Computed values

When the initial uptake of SiCl4 with no inhibitor on bare Si(100), with buckled dimers (p(2×2)) versus amorphous Si3N4 with 4.3 NH2 and 4.3 NH per nm² (precursor at 10 Pa) is calculated with transition-state theory on HSE06-D3(BJ)//r2SCAN+rVV10 (no better than guessing on published processes) (remark: r2SCAN+rVV10 missed its lab check on sticking probabilities; first steps on ideal surfaces, not a film's selectivity; one patch of a glass that a learned potential made; the slab has a lower form; this approach missed its lab check on selectivity; uptake on Si3N4 may be too low; uptake on bare Si may be too low), the log10 of the ratio of the uptake rate on bare Si to that on Si3N4 at 400 °C is -0.3, the log10 of the ratio of the uptake rate on bare Si to that on Si3N4 at 500 °C is -0.2 and the log10 of the ratio of the uptake rate on bare Si to that on Si3N4 at 600 °C is -0.1.